{"formula": "K2CrO4", "sg": "Pnma", "xc": "HSEsol", "maximum Gamma-point phonon wavenumber with the LO-TO correction [cm⁻¹]": 1034}
{"formula": "cubic BP", "experimental value": "zone-centre LO phonon = 828.9 cm⁻¹ (zincblende, 298 K, Raman scattering)", "xc": "HSE06+D3", "maximum Gamma-point phonon wavenumber with the LO-TO correction [cm⁻¹]": 871, "zone-center LO phonon frequency [cm⁻¹]": 871}
{"formula": "Be", "sg": "P6_3/mmc", "xc": "optB88-vdW", "remark": "the same as without the splitting, since it has no polar mode", "maximum Gamma-point phonon wavenumber with the LO-TO correction [cm⁻¹]": 680}
{"formula": "rock-salt KBr", "experimental value": "zone-centre LO phonon = 165 cm⁻¹ (infrared reflectivity oscillator fit)", "xc": "revPBE", "maximum Gamma-point phonon wavenumber with the LO-TO correction [cm⁻¹]": 141, "zone-center LO phonon frequency [cm⁻¹]": 141}
{"formula": "Co3O4", "sg": "Fd-3m", "xc": "r2SCAN+D3", "remark": "D3 may have made this false; with HSE06's ε∞", "maximum Gamma-point phonon wavenumber with the LO-TO correction [cm⁻¹]": 717}
{"formula": "rock-salt MnO", "sg": "Fm-3m", "experimental value": "zone-centre LO phonon = 552 cm⁻¹ (infrared reflectivity oscillator fit)", "xc": "r2SCAN+rVV10", "remark": "with HSE06's ε∞", "maximum Gamma-point phonon wavenumber with the LO-TO correction [cm⁻¹]": 555, "zone-center LO phonon frequency [cm⁻¹]": 555}
{"formula": "PtSe2", "sg": "P-3m1", "xc": "revPBE", "remark": "it relaxed far from the starting structure", "maximum Gamma-point phonon wavenumber with the LO-TO correction [cm⁻¹]": 220}
{"formula": "wolframite-type MgWO4", "sg": "P2/c", "xc": "r2SCAN+D3", "maximum Gamma-point phonon wavenumber with the LO-TO correction [cm⁻¹]": 929}
{"formula": "312 MAX phase Ti3GeC2", "xc": "r2SCANh", "remark": "the same as without the splitting, since it is a metal in r²SCANh", "maximum Gamma-point phonon wavenumber with the LO-TO correction [cm⁻¹]": 691}
{"formula": "Nb2AlC MAX phase", "xc": "OFR2", "remark": "the same as without the splitting, since it is a metal in OFR2", "maximum Gamma-point phonon wavenumber with the LO-TO correction [cm⁻¹]": 635}
{"formula": "wurtzite CdSe", "sg": "P6_3mc", "experimental value": "zone-centre LO phonon = 210 cm⁻¹ (bulk, Raman)", "xc": "r2SCAN+rVV10, harmonic", "maximum Gamma-point phonon wavenumber with the LO-TO correction [cm⁻¹]": 207}
{"formula": "BiTeI", "sg": "P3m1", "xc": "revPBE+D3", "maximum Gamma-point phonon wavenumber with the LO-TO correction [cm⁻¹]": 157}
{"formula": "gamma-CuI", "sg": "F-43m", "experimental value": "zone-centre LO phonon = 18.7 meV (zincblende, 4 K)", "xc": "PBE0", "maximum Gamma-point phonon wavenumber with the LO-TO correction [cm⁻¹]": 142, "zone-center LO phonon frequency [cm⁻¹]": 142}
{"formula": "tetragonal Na3SbS4", "sg": "P-421c", "xc": "r2SCAN+D4", "maximum Gamma-point phonon wavenumber with the LO-TO correction [cm⁻¹]": 404}
{"formula": "hcp Zn", "sg": "P63/mmc", "xc": "optB86b-vdW", "remark": "the same as without the splitting, since it has no polar mode", "maximum Gamma-point phonon wavenumber with the LO-TO correction [cm⁻¹]": 132}
{"formula": "NaCl-type BaO", "experimental value": "zone-centre LO phonon = 440 cm⁻¹", "xc": "r2SCAN+D4", "maximum Gamma-point phonon wavenumber with the LO-TO correction [cm⁻¹]": 407, "zone-center LO phonon frequency [cm⁻¹]": 407}